DFT results

At the transition-state theory on rev-vdW-DF2//r2SCAN+rVV10 level, the reaction Ru(EtCp)2 → C14H17Ru* + H* (by C-H scission, on the surface's metal atoms; Ru(EtCp)2 = bis(ethylcyclopentadienyl)ruthenium) at a full inhibitor layer of hexamethyldisilazane (bound by SiMe3(NHSiMe3) → Si2C6H18N* + ½ H2; 1.7 per nm²) on clean (100)-oriented TiN surface (1.78 nm² cell, gas at 10 Pa) (remark: not checked against measurements; its electronic state is in doubt; with estimated vibrations) shows an Arrhenius activation energy of the reaction from the adsorbed state at 250 °C of 2.32 eV, a base-10 logarithm of the unimolecular rate constant from the adsorbed state in s⁻¹ at 250 °C of -8.8, a decadic logarithm of the reverse reaction rate constant, k in s⁻¹, at 250 °C of 8.0 and a log10 of the reaction probability at 250 °C of -19.6.

According to transition-state theory on optB88-vdW//r2SCAN+rVV10, the reaction O-H* + MoO2Cl2 → O-MoO2Cl* + HCl at a full inhibitor layer of butanethiol (bound by BuSH + OH* → C4H9S* + H2O; 3.3 per nm²), less one molecule per cell, on a-HfO₂ slab with 6.7 surface OH per nm² (1.19 nm² cell, gas at 10 Pa) (remark: not checked against measurements; one patch of a glass that a learned potential made; with estimated vibrations) has an Arrhenius activation energy of the reaction from the adsorbed state at 400 °C of 0.62 eV, a base-10 logarithm of the unimolecular rate constant from the adsorbed state in s⁻¹ at 400 °C of 8.6, a decadic logarithm of the reverse reaction rate constant, k in s⁻¹, at 400 °C of 10.3, an Arrhenius desorption energy E_des of the gaseous product, T = 400 °C of 0.39 eV, a base-10 logarithm of the product desorption rate constant in s⁻¹ at 400 °C of 12.8 and a log10 of the reaction probability at 400 °C of -0.8.

At the transition-state theory on ωB97M-V//r2SCAN+rVV10 level, the reaction OH* + Hacac → acac* + H2O (Hacac = acetylacetone (enol)) on a-Ta₂O₅ slab with 4.7 surface OH per nm² (1.27 nm² cell, gas at 10 Pa) (remark: r2SCAN+rVV10 missed its lab check on sticking probabilities; one patch of a glass that a learned potential made; the slab has a lower form) shows an Arrhenius activation energy of the reaction from the adsorbed state at 250 °C of 0.34 eV, a base-10 logarithm of the unimolecular rate constant from the adsorbed state in s⁻¹ at 250 °C of 9.5, a decadic logarithm of the reverse reaction rate constant, k in s⁻¹, at 250 °C of 12.4 and a log10 of the reaction probability at 250 °C of 0.0.

At the transition-state theory on optB88-vdW//r2SCAN+rVV10 level, the reaction O-H* + MoOF4 → O-MoOF3* + HF on methylated a-SiO₂ slab modeling SiOCH, bearing 2.8 Si-CH₃ groups and 1.4 OH groups per nm² (1.45 nm² cell, gas at 10 Pa) (remark: r2SCAN+rVV10 missed its lab check on sticking probabilities; one patch of a glass that a learned potential made; the slab may have a lower form) shows an Arrhenius activation energy of the reaction from the adsorbed state at 250 °C of 0.71 eV, a base-10 logarithm of the unimolecular rate constant from the adsorbed state in s⁻¹ at 250 °C of 5.6, a decadic logarithm of the reverse reaction rate constant, k in s⁻¹, at 250 °C of 8.4 and a log10 of the reaction probability at 250 °C of -4.1.

According to transition-state theory on optB88-vdW//r2SCAN+rVV10, the reaction RuO4 → RuO3* + O* at a full inhibitor layer of 3-hexyne (bound by hexyne → C6H9* + ½ H2; 2.7 per nm²), less one molecule per cell, on clean copper (111) surface (1.48 nm² cell, gas at 10 Pa) (remark: not checked against measurements; with estimated vibrations) has an Arrhenius activation energy of the reaction from the adsorbed state at 250 °C of 0.15 eV, a base-10 logarithm of the unimolecular rate constant from the adsorbed state in s⁻¹ at 250 °C of 11.8, a decadic logarithm of the reverse reaction rate constant, k in s⁻¹, at 250 °C of 11.0 and a log10 of the forward turnover frequency in s⁻¹ at 250 °C, neglecting the reverse reaction of 4.3.

At the transition-state theory on r2SCAN+rVV10 level, the reaction HfCp2Me2 → C12H15Hf* + H* (by C-H scission; HfCp2Me2 = bis(cyclopentadienyl)dimethylhafnium) at a full inhibitor layer of pyridine (bound by pyridine → pyridine*; 2.5 per nm²) on clean ruthenium (0001) surface (1.57 nm² cell, gas at 10 Pa) (remark: not checked against measurements; the inhibitors move aside, over an unknown barrier; with estimated vibrations) shows an Arrhenius activation energy of the reaction from the adsorbed state at 250 °C of 1.39 eV, a log10 of the prefactor of the reaction from the adsorbed state in s⁻¹ at 250 °C of 10.6, a base-10 logarithm of the unimolecular rate constant from the adsorbed state in s⁻¹ at 250 °C of -2.9, a decadic logarithm of the reverse reaction rate constant, k in s⁻¹, at 250 °C of -0.8 and a log10 of the reaction probability at 250 °C of -13.9.

At the transition-state theory on optB88-vdW//r2SCAN+rVV10 level, the reaction Ru(PhEt)(Et-chd) → C16H21Ru* + H* (by C-H scission; Ru(PhEt)(Et-chd) = (1-ethyl-1,4-cyclohexadiene)(ethylbenzene)ruthenium) on clean molybdenum (110) surface (1.12 nm² cell, gas at 10 Pa) (remark: r2SCAN+rVV10 missed its lab check on sticking probabilities; crowded by its periodic images; the adsorbed molecule has a nearly broken bond) shows an Arrhenius activation energy of the reaction from the adsorbed state at 250 °C of 0.24 eV and a base-10 logarithm of the unimolecular rate constant from the adsorbed state in s⁻¹ at 250 °C of 11.4.

According to transition-state theory on r2SCAN+rVV10, the reaction [C5HF6O2]* + Mo(CO)6 → [C5HF6O2]Mo(CO)5* + CO at a full inhibitor layer of hexafluoroacetylacetone (enol) (bound by Hhfac + NH2* → C5HO2F6* + NH3; 1.7 per nm²), less one molecule per cell, on NH₂/NH-terminated amorphous Si₃N₄ (4.3 NH₂/nm², 4.3 NH/nm²) (1.16 nm² cell, gas at 10 Pa) (remark: not checked against measurements; its edge-sharing tetrahedra may be unusually reactive; one patch of a glass that a learned potential made; the slab has a lower form; with estimated vibrations) has an Arrhenius activation energy of the reaction from the adsorbed state at 250 °C of 1.49 eV, a log10 of the prefactor of the reaction from the adsorbed state in s⁻¹ at 250 °C of 13.0, a base-10 logarithm of the unimolecular rate constant from the adsorbed state in s⁻¹ at 250 °C of -1.3, a decadic logarithm of the reverse reaction rate constant, k in s⁻¹, at 250 °C of 8.4 and a log10 of the reaction probability at 250 °C of -11.9.

At the transition-state theory on HSE06-D3(BJ)//r2SCAN+rVV10 level, the reaction O-H* + Ru(tmm)(CO)3 → O-Ru(CO)3(tmm·H)* (Ru(tmm)(CO)3 = tricarbonyl(trimethylenemethane)ruthenium) at a full inhibitor layer of acetic acid (bound by AcOH + OH* → C2H3O2* + H2O; 3.4 per nm²), less one molecule per cell, on amorphous WO₃ surface bearing 4.1 OH groups per square nanometer, a model of the native oxide on W metal (1.46 nm² cell, gas at 10 Pa) (remark: not checked against measurements; from a constrained structure, not a true saddle; one patch of a glass that a learned potential made; with estimated vibrations) shows an Arrhenius activation energy of the reaction from the adsorbed state at 250 °C of 1.01 eV, a base-10 logarithm of the unimolecular rate constant from the adsorbed state in s⁻¹ at 250 °C of 3.3, a decadic logarithm of the reverse reaction rate constant, k in s⁻¹, at 250 °C of 5.8 and a log10 of the forward turnover frequency in s⁻¹ at 250 °C, neglecting the reverse reaction of -2.5.

At the transition-state theory on optB88-vdW//r2SCAN+rVV10 level, the reaction HfCp(NMe2)3 → C11H22HfN3* + H* (by C-H scission; HfCp(NMe2)3 = (cyclopentadienyl)tris(dimethylamido)hafnium) at a full inhibitor layer of 1-hexyne (bound by BuCCH → C6H9* + ½ H2; 5.4 per nm²) on bare W(110) (1.48 nm² cell, gas at 10 Pa) (remark: not checked against measurements; from a constrained structure, not a true saddle; with estimated vibrations) shows an Arrhenius activation energy of the reaction from the adsorbed state at 250 °C of 5.29 eV, a base-10 logarithm of the unimolecular rate constant from the adsorbed state in s⁻¹ at 250 °C of -42.8 and a log10 of the reaction probability at 250 °C of -54.9.

At the transition-state theory on optB88-vdW//r2SCAN+rVV10 level, the reaction OH* + aniline → NHPh* + H2O on hydroxylated m-ZrO₂(-111) with 4.5 × 10¹⁴ bridging OH/cm² (1.33 nm² cell, gas at 10 Pa) (remark: r2SCAN+rVV10 missed its lab check on sticking probabilities; includes a rearrangement of the surface) shows an Arrhenius activation energy of the reaction from the adsorbed state at 250 °C of 0.40 eV and a base-10 logarithm of the unimolecular rate constant from the adsorbed state in s⁻¹ at 250 °C of 8.6.

At the transition-state theory on ωB97M-V//r2SCAN+rVV10 level, the reaction Si-H* + BuSH → Si-SBu* + H2 (BuSH = butanethiol) on H-passivated Si(110) with a single H bonded to every outermost Si atom (1.25 nm² cell, gas at 10 Pa) (remark: r2SCAN+rVV10 missed its lab check on sticking probabilities; with estimated vibrations) shows an Arrhenius activation energy of the reaction from the adsorbed state at 250 °C of 2.05 eV, a base-10 logarithm of the unimolecular rate constant from the adsorbed state in s⁻¹ at 250 °C of -7.9, a decadic logarithm of the reverse reaction rate constant, k in s⁻¹, at 250 °C of -9.8 and a log10 of the reaction probability at 250 °C of -21.0.

According to transition-state theory on rev-vdW-DF2//r2SCAN+rVV10, the reaction O-H* + WOCl4 → O-WOCl3* + HCl on a-Al₂O₃ slab with 7.2 surface OH per nm² (1.11 nm² cell, gas at 10 Pa) (remark: this method missed its lab check on sticking probabilities; a higher saddle may lie on the way; includes a surface proton's move; one patch of a glass that a learned potential made; other bonds change too; the slab has a lower form) has an Arrhenius activation energy of the reaction from the adsorbed state at 250 °C of 0.24 eV and a base-10 logarithm of the unimolecular rate constant from the adsorbed state in s⁻¹ at 250 °C of 11.0.